[DFT-r2SCAN] Ge1 Pt1 S1 (Pca2₁): shear modulus G = 86 GPa, Young's modulus of elasticity = 217 GPa
[DFT-r2SCAN] ordered Ga₀.₅Al₀.₅N (R3m), temperature: 300, grain: 20: maximum directional lattice thermal conductivity at 300 K from the Boltzmann transport equation with r2SCAN = 149.59 W m⁻¹ K⁻¹, r2SCAN-BTE orientationally averaged lattice thermal conductivity at 300 K in the isotopically pure limit = 136.75 W m⁻¹ K⁻¹, four-phonon (4ph) share of scattering among the phonons responsible for heat transport at 300 K from the Peierls–Boltzmann equation in r2SCAN = 2.5 %, κ-weighted median phonon MFP (r2SCAN, BTE, 300 K) = 192.4 nm, lattice thermal conductivity along the a axis at 300 K from the Boltzmann transport equation with r2SCAN = 149.59 W m⁻¹ K⁻¹, κph(300 K) parallel to b from the Peierls–Boltzmann equation at the r²SCAN level = 149.59 W m⁻¹ K⁻¹